With DFT (r2SCAN), we obtain for the (11$\bar{2}$0) surface plane of trigonal MgCd$_{2}$O$_{3}$ (P3m1, trigonal) (3.5 Å thick) an ionization potential of 5.7 eV.
With DFT (PBEsol), we obtain for the (11-20) surface of CdZnTe2 (R3m) (4.4 Å film) a CBM depth below vacuum of 3.2 eV.
Calculations on the (11$\bar{2}$0) surface plane of trigonal NiCuAl (P3m1, trigonal) (5.3 Å thick) with EAM (force field) yield a surface energy γ of 1.5 J/m^2.
With DFT (LDA), we obtain for the (100) surface plane of tetragonal CaCo$_{2}$P$_{2}$ (I4/mmm, tetragonal) (5.7 Å thick) a work function of 4.2 eV.
Calculations on a neutral arsenic antisite on the indium site ($\mathrm{As_{In}}$) (site 1 of 6) in trigonal In$_{6}$PAs$_{3}$Sb$_{2}$ (P3m1, trigonal) (pure-element reservoirs, 36-atom supercell) with MACE-MPA-0 (machine-learned potential) yield a formation enthalpy of 0.3 eV.
Calculations on a neutral antimony vacancy ($\mathrm{V_{Sb}}$) (next to 3 Al and 1 In) in trigonal In$_{2}$AlSb$_{3}$ (P3m1, trigonal) (24 atoms/cell) with DFT (PBEsol) yield an average outward movement of the atoms coordinating the defect site of -0.379 Å and a largest atomic shift in the host crystal of 1.399 Å.
With DFT (PBEsol), we obtain for the (100) surface plane of orthorhombic InGaAlSb$_{3}$ (Imm2, orthorhombic) (8.9 Å thick) a surface energy γ of 0.5 J/m^2.
With PET-OMAD-S (machine-learned potential), we obtain for the (11$\bar{2}$0) surface plane of rhombohedral CsCd$_{4}$As$_{3}$ (R$\bar{3}$m, rhombohedral) (11.2 Å thick) a surface energy γ of 0.4 J/m^2.
With DFT (PBE), we obtain for a neutral Ge vacancy (10-fold site) in MoGe2 (Pnma) (24-atom cell) an average outward movement of the atoms coordinating the defect site of -0.001 Å and a largest atomic shift in the host crystal of 0.095 Å.
With DFT (PBE), we obtain for cubic Nb$_{4}$C$_{3}$N (Pm$\bar{3}$m, cubic) a ΔH$_{f}$ of -0.7 eV atom⁻¹.
With DFT (LDA), we obtain for the (110) surface of CoFe (Pm-3m) (15.6 Å film) a magnetization M of 2.1 μB per atom.
Calculations on monoclinic TiSnS$_{4}$ (P2/m, monoclinic) with vdW-DF-cx yield a density of states N(E) averaged over approximately E$_{F}$ ± 0.2 eV of 0.189 states/eV per atom.